Calculated properties

| compound | space group | system | theory | remark | harmonic average of the effective mass of holes over crystal directions [mₑ] |
|---|---|---|---|---|---|
| SnGe<sub>3</sub>Si<sub>2</sub>N<sub>8</sub> | Pm, No. 6 | +2.4% axial strain along [100] at fixed cross-section | mBJ | doubtful | 2.012 |
| ScTaO<sub>4</sub> | P-4m2, No. 115 | in the unit cell of YTaO<sub>4</sub> | DFT-PBEsol | - | 1.498 |
| YSc<sub>2</sub>In<sub>2</sub>N<sub>5</sub> | P1, No. 1 | - | DFT-PBE | - | 0.841 |
| NaBaLaTeO<sub>6</sub> | F-43m, No. 216 | - | DFT-r2SCAN | doubtful | 1.461 |